First-principles data

At the r2SCAN + SOC level, Sc₂Ni₉Cu (P4/mmm) shows a magnetic anisotropy constant of -0.27 MJ/m³ and a magnetic anisotropy energy of -0.048 meV per magnetic atom.
At the r2SCAN meta-GGA level, ZrAuZn (P-6m2) shows a field gradient Vzz (Au) of 26.3 ×10²¹ V/m² and a field gradient's asymmetry (Au) of 0.00.
At the r2SCAN+rVV10 level, NaTeCl₆ (C2/m) shows a volume of 27.1 Å³/atom.
At the r2SCAN + SOC level, conduction-band electrons in Ca₅Ga₂Sb₆ (Pbam) (remark: The undoped crystal's own electrons and holes change the coefficient by 10 μV/K or more up to 10¹⁹ per cm³ at 300 K, up to 10²⁰ at 600 K and up to 10²⁰ at 900 K, and the second set's often at heavier doping and lower temperature too. Those values hang on the gap, and on giving electrons and holes the same relaxation time. r2SCAN usually makes a gap too narrow. HSE06 gives these bands a gap of 0.30 eV) shows a Seebeck coefficient at 300 K (doping 1e+21 per cm³) of -1 μV/K.
According to r2SCAN meta-GGA, HfRhPtGa (I-4m2) has a field gradient Vzz (Pt) of -3.13 ×10²¹ V/m² and a field gradient's asymmetry (Pt) of 0.00.
At the r2SCAN+U level, KPbFeOF₆ (P2₁/m) shows a formation energy of -2.48 eV/atom.
According to r2SCAN meta-GGA, Ca3Ni6Sn2 (Im-3m) has a states at Fermi level with spin-orbit coupling of 0.69 per eV per atom.
At the r2SCAN+rVV10 with HSE06 band edges level, a cubic InAs(110)/hexagonal Na₃P(0001) stack (remark: this method missed its lab check) shows a valence offset (film less substrate) of 0.14 eV.
At the r2SCAN meta-GGA level, Sr₃Pd₂Cu₂Ge₄ (Immm) shows a daylight through a 10 nm film of 41 %.
At the r2SCAN meta-GGA level, Rb₂IrAgH₆ (P-3m1) shows a quadrupole coupling size (Ir) of 178 MHz and a highest NQR line (Ir) of 89.2 MHz.
According to r2SCAN meta-GGA, LaY₂Cu (P4/mmm) has a plasma frequency of 3.17 eV, a rms Fermi velocity of 3.14 ×10⁵ m/s, a resistivity times mean free path of 16.5 ×10⁻¹⁶ Ω m², a lowest plasma frequency of 2.55 eV, a highest plasma frequency of 3.44 eV and a resistivity times mean free path along best axis of 14.6 ×10⁻¹⁶ Ω m².
According to r2SCAN meta-GGA, Pd₂IrSe₂ (Ibam) has a field gradient Vzz (Ir) of 9.16 ×10²¹ V/m², a field gradient's asymmetry (Ir) of 0.28, a quadrupole coupling size (Ir) of 181 MHz and a highest NQR line (Ir) of 91.6 MHz.
According to r2SCAN + SOC, p-type transport in NH₄La(SO₄)₂ (P2₁/m) (remark: The holes are so heavy that they may hop rather than move in bands, which the calculation assumes) has a highest power factor over relaxation time (300 K) of 7.6 ×10¹⁰ W/(m K² s).
At the r2SCAN+rVV10 level, AgAuBr3 (P-1) shows a field gradient Vzz (Au) of -9.48 ×10²¹ V/m², a field gradient's asymmetry (Au) of 0.68, a quadrupole coupling size (Au) of 125 MHz and a highest NQR line (Au) of 67.3 MHz.
According to r2SCAN+rVV10, La₄SbAs₂ (Cmcm) has a formation energy of -1.47 eV/atom.
At the r2SCAN + SOC level, La3CuGeS7 (P63) shows a undoped carriers of each sign (900 K) of 1.2e+15 per cm³.
At the r2SCAN+rVV10 level, the 193Ir Mössbauer spectrum of IrAgBi₆ (C2/m) shows a quadrupole splitting (Ir) of -0.70 mm/s, a field gradient Vzz (Ir) of -4.45 ×10²¹ V/m² and a field gradient's asymmetry (Ir) of 0.38.
According to r2SCAN+rVV10, Cs₉InO₄ (I4/mcm) has a quadrupole coupling size (O) of 3.64 MHz and a highest NQR line (O) of 1.09 MHz.
At the HSE06 hybrid DFT level, the oxygen vacancy (Vac(O)) in SrV₂O₆ (C2/m) (on the 4i (0.02, 0, 0.68) site) (remark: further charges may be stable; The perfect crystal gains by a distortion that a defect or a carrier set off in another calculation, so it is probably unstable at 0 K, and these numbers are for the undistorted form) shows a transition level above valence band (+1/0) of 2.46 eV and a transition level below conduction band (+1/0) of 1.54 eV.
At the r2SCAN meta-GGA level, La2PdGe3 (Imm2) shows a universal anisotropy index of 0.36.
At the r2SCAN + SOC level, holes in Ba3YScS6 (R-3c) shows a highest power factor over relaxation time (600 K) of 25 ×10¹⁰ W/(m K² s) and a highest power factor over relaxation time (900 K) of 32 ×10¹⁰ W/(m K² s).
At the r2SCAN+rVV10 level, BiOBr/SnSe₂ bilayer shows an interface dipole of -0.057 eV.
At the r2SCAN with HSE06 band edges level, Ca on Zn's site in CaZnO2 (Pna21) (in the growth that favours it most) shows a formation energy with Fermi level at valence band top (charge 0) of 0.60 eV.
According to r2SCAN + SOC, Cr2Fe5 (I4/mmm) has an orbital moments (spins along c, Cr) of -0.010 μB and an orbital moments (spins along a, Cr) of -0.012 μB.
According to r2SCAN meta-GGA, Zr₆ON₂ (Pnnm) has a lowest plasmon of 15.27 eV and a width of hyperbolic range of 0.00 eV.
According to r2SCAN+rVV10, the trigonal BiPO₄(10-10)/cubic ZrO₂(111) interface has a work of separation of 1.28 J/m² and an interface dipole of 0.55 eV.
At the r2SCAN+rVV10 shifted to the HSE06 gap level, LiPdH₂F₈ (P-1) shows a direct absorption at 589 nm of 18 per μm.
At the HSE06 hybrid DFT level, an antimony-for-tin substitution (Sb(Sn)) in Cu₂CdSnTe₂S₂ (Fmm2) shows a transition level above valence band (+1/0) of 0.22 eV, a transition level below conduction band (+1/0) of 0.34 eV, a transition level above valence band (0/-1) of 0.42 eV and a transition level below conduction band (0/-1) of 0.14 eV.
According to r2SCAN+rVV10 shifted to the HSE06 gap, K₄Ce₃PmS₈ (R-3m) has a refractive index at 589 nm (across c) of 2.11 and a refractive index at 589 nm (along c) of 1.99.
According to r2SCAN shifted to the HSE06 gap, CuRuO(AsO₄) (P-1) has a refractive index at long wavelengths of 2.83, an electronic permittivity of 8.14, a refractive index at 589 nm of 3.11, a birefringence at long wavelengths of 0.913, a birefringence at 589 nm of 1.774 and an onset of direct absorption at 1 per μm of 1.60 eV.
At the r2SCAN meta-GGA level, the 193Ir Mössbauer spectrum of MgMnIr₂ (P4/mmm) shows a quadrupole splitting (Ir) of 0.64 mm/s, a field gradient Vzz (Ir) of 3.93 ×10²¹ V/m² and a field gradient's asymmetry (Ir) of 0.55.
According to r2SCAN meta-GGA, HfAuSi (Cmcm) has a quadrupole coupling size (Au) of 77.0 MHz, a highest NQR line (Au) of 43.3 MHz and a field gradient's asymmetry (Si) of 0.25.